zirconium nitride Zr8N5 (P-4m2, No. 115) by LDA -> electronic DOS in a window of about ±0.4 eV centered on the Fermi energy 0.497 states/eV per atom
ordered Hf0.5Ti0.5N (P4/mmm, No. 123), neutral Hf vacancy (V_{Hf}), 32-atom cell by PBE -> electronic DOS in a window of about ±0.4 eV centered on the Fermi energy 0.383 states/eV per atom
Ti-Ru-Al compound Ti2RuAl (P4/mmm, No. 123) by PBEsol (remark: doubtful: the average over energy may be far from the value at the Fermi level itself, and can even change the other way) -> electronic DOS in a window of about ±0.4 eV centered on the Fermi energy 0.807 states/eV per atom
NbWSi4 (C2/m), neutral W-on-Nb antisite, 36-atom cell by PBE -> electronic DOS in a window of about ±0.4 eV centered on the Fermi energy 0.262 states/eV per atom